Calculated properties

Crystal & Case & Functional & Remark & Shortest lattice constant [Å] & Middle lattice constant [Å] & Longest lattice constant [Å] & Volume per formula unit [Å³] & Largest displacement from an ideal site [Å] \\
\hline
TiO$_2$ (anatase, 16 f.u.) with Ti partially replaced by 1 In and 1 V & lowest arrangement found, stress-free, space group P1 & r2SCAN+rVV10 & not checked against measurements & 3.783 & 3.789 & 9.628 & 34.51 & 0.38 \\
TiO$_2$ (anatase, 16 f.u.) with Ti partially replaced by 1 La and 1 Sb & lowest arrangement found, stress-free, space group P1 & r2SCAN+rVV10 & not checked against measurements & 3.785 & 3.810 & 9.966 & 35.92 & 0.80 \\
anatase TiO$_2$ co-doped with 1 Gd on Ti and 1 F on O sites per 16 formula units & lowest arrangement found, stress-free, space group Pm & r2SCAN+rVV10 & not checked against measurements & 3.778 & 3.803 & 9.798 & 35.20 & 0.67 \\
Ce-alloyed anatase TiO$_2$ with 1 Ce on the Ti sublattice per 16 formula units & stress-free, space group C2 & r2SCAN+rVV10 & not checked against measurements & 3.803 & 3.803 & 9.711 & 35.11 & 0.24 \\